First-principles data

Within HSE, the (101) surface of Ta2Rh2In (space group I4/mmm) (9.3 Å film) is found to have a work function of 4.12 eV.

Within r²SCAN, a (110) slab of half-Heusler HfRhAs (space group F-43m) (thickness t = 10.6 Å) is found to have a work function of 3.92 eV.

Within r²SCAN, a (101) slab of tetragonal IrNiSn4 (space group P4/mmm) (thickness t = 14.5 Å) is found to have a work function of 4.38 eV.

Within HSE, a (110) slab of tetragonal Hf5CoZn4 (space group P4/mmm) (thickness t = 4.6 Å) is found to have a work function of 4.18 eV.

Within GGA-PBEsol, a (110) slab of tetragonal Nb8Ni (space group I4/mmm) (thickness t = 13.5 Å) is found to have a work function of 4.72 eV.

The (010) surface of Mg3Zn3Ga2 (space group Cmcm) (10.2 Å film) was studied in WC, where its work function equals 3.28 eV.

Within GGA-PBEsol, a (0001) slab of trigonal Pt7Ag2 (space group P-31m) (thickness t = 20.7 Å) is found to have a work function of 5.78 eV.

A (110) slab of tetragonal TaNbMoMn (space group P4mm) (thickness t = 11.0 Å) was studied in HSE (remark: doubtful: the cells may be in different spin or electronic states, so their differences needn't come from the stated change), where its work function equals 4.61 eV.

The (110) surface of Mg3PdZn (space group C2/m) (8.7 Å film) was studied in r2SCAN+SOC, where its work function equals 3.51 eV.

A (001) slab of monoclinic Au3O4 (space group P21/c) (thickness t = 8.1 Å) was studied in HSEsol, where its work function equals 7.15 eV.

A film with its surfaces parallel to the (100) planes of Ba3Al2Sn2 (approx. thickness 11 Å, Cd instead of the outermost Al) was studied in HSE, where its work function equals 3.19 eV.

The (110) surface of Ti3VCo4 (space group P4/mmm) (4.1 Å film) was studied in r²SCAN (remark: doubtful), where its work function equals 4.19 eV.

Within DFT-LDA, the (11-20) surface of Hf2WTiC4 (space group R3m) (7.9 Å film) is found to have a work function of 3.79 eV.

Within DFT-LDA, a (110) slab of tetragonal InSn3Se4 (space group P4/mmm) (thickness t = 5.9 Å) (remark: doubtful) is found to have a work function of 4.49 eV.

Within vdW-DF3-opt1, a film with its surfaces parallel to the (110) planes of ordered Ba0.75Ca0.25 (approx. thickness 14 Å, La instead of the outermost Ba) is found to have a work function of 2.98 eV.

A film with its surfaces parallel to the (100) planes of Pd4Au4Bi (roughly 9 angstroms thick, using the ordered phase's crystallographic axes, outermost gold atoms replaced by cadmium) was studied in EV93, where its work function equals 3.78 eV.

A (010) slab of orthorhombic Nb2C (space group Pnma) (thickness t = 7.7 Å) was studied in r2SCAN+SOC, where its work function equals 3.28 eV.

A (100) slab of tetragonal W2Al5 (space group P4/mbm) (thickness t = 18.2 Å) was studied in optB86b-vdW, where its work function equals 4.70 eV.

Within HSE, a (101) slab of tetragonal V8Mo (space group I4/mmm) (thickness t = 8.5 Å) is found to have a work function of 3.81 eV.

A (001) slab of orthorhombic Zr2BN (space group Cmcm) (thickness t = 12.7 Å) was studied in HSE, where its work function equals 3.14 eV.

A (001) slab of tetragonal UBiTe (space group P4/nmm) (thickness t = 8.9 Å) was studied in r²SCAN, where its work function equals 4.46 eV.

A (110) slab of tetragonal Ti4AuZn (space group P4/mmm) (thickness t = 6.4 Å) was studied in HSE, where its work function equals 4.24 eV.

The (101) surface of V8Ru (space group I4/mmm) (11.2 Å film) was studied in N12, where its work function equals 3.48 eV.

Within r2SCAN+SOC, a (11-20) slab of trigonal Ti2TaMo3 (space group P3m1) (thickness t = 9.1 Å) is found to have a work function of 4.63 eV.

Within TASK, a (11-20) slab of trigonal TaCo2NiSi5 (space group P3m1) (thickness t = 5.7 Å) is found to have a work function of 4.54 eV.

Within HSE, the (11-20) surface of V2CSn MAX phase (space group P63/mmc) (6.2 Å film) is found to have a work function of 4.06 eV.

Within GGA-PBEsol, a (100) slab of tetragonal W8Ru (space group I4/mmm) (thickness t = 9.4 Å) is found to have a work function of 4.28 eV.

Within r2SCAN+rVV10, the (11-20) surface of VMo2CrN4 (space group P-6m2) (5.5 Å film) is found to have a work function of 4.21 eV.

A (100) slab of tetragonal BaRhPdSb2 (space group P4/nmm) (thickness t = 7.0 Å) was studied in GGA-PBEsol, where its work function equals 3.69 eV.

A (100) slab of tetragonal Sc2Zn (space group I4/mmm) (thickness t = 9.8 Å) was studied in GGA-PBEsol, where its work function equals 3.34 eV.

The (10-11) surface of Pt3Ag2 (space group R-3m) (7.2 Å film) was studied in r2SCAN+SOC, where its work function equals 5.01 eV.

A (110) slab of tetragonal Ru4FeIr4 (space group I4/mmm) (thickness t = 11.3 Å) was studied in HSE (remark: doubtful), where its work function equals 4.97 eV.